Simulation summary

DFT (PBEsol) run on WCuAl4 (space group P4/mmm) finished: bulk modulus = 110 GPa
r2SCAN meta-GGA run on ordered AgZn0.5Cd0.5 (space group I-4m2) finished: resistivity times mean free path, ρλ (in the basal plane) = 9.094 10⁻¹⁶ Ω m²
DFT-LDA run on Hf3Se4Te2 (space group P-3m1) finished: density of states within about 0.2 eV of the Fermi level = 0.217 states/eV per atom
HSE06 hybrid DFT run on GaAl3P3Sb (space group Amm2) finished: formation energy = -0.50 eV per atom
r²SCAN+D4 run on Sr2AuO2Br (space group R-3m) finished: mean electronic relative permittivity = 3.661, long-wavelength refractive index (mean over directions) = 1.913, birefringence (extraordinary less ordinary index) = 0.003
Stillinger-Weber (force field) run on HgTe (space group P42/mnm), +1.5% (001) biaxial strain, out-of-plane dimension fixed finished: energy relative to the unstrained cell = 4.002 meV/atom, mean in-plane stress, positive in tension = 1.147 GPa
PBEsol+DMFT run on YRuIr (space group Imma), -1.5% biaxial strain in the (001) plane finished: largest lasting moment of a d shell in the paramagnet = 0.168 μB, largest instantaneous moment of a d shell = 1.555 μB, mass enhancement of the quasiparticles = 1.127
HSE06 hybrid DFT run on MgZrBi (space group P4/nmm) finished: density of states within about 0.4 eV of the Fermi level = 0.324 states/eV per atom
PET-OMat-S (machine-learned potential) run on CrB-type WB, uniaxial [010] strain of +1.2% finished: energy relative to the unstrained cell = 1.391 meV/atom, uniaxial stress, positive in tension = 3.512 GPa
MACE-MPA-0+D3(BJ) (machine-learned potential) run on ZrSn2S4Se2 (space group P3m1) finished: lowest optical phonon at the zone centre (negative if imaginary) = 23.17 cm⁻¹
DFT (PBEsol) run on Al6As5N (space group P31m) finished: volume = 20.1 Å³ per atom
rSCAN run on Al2CO (space group I-42d) finished: calculated smallest direct gap = 2.765 eV